First-principles data

With rev-vdW-DF2, we obtain for a single Ag adatom on the bare Ti termination of TiN(111) (remark: the program warned about an electronic state) a distance to the nearest Ti atom (at the easiest hop's saddle) of 2.66 Å, a height above the clean surface's outermost atom (at the easiest hop's saddle) of 2.16 Å, a Bader charge (at the easiest hop's saddle) of -0.60 e and a magnitude of its Hirshfeld spin moment (at the easiest hop's saddle) of 0.07 μB.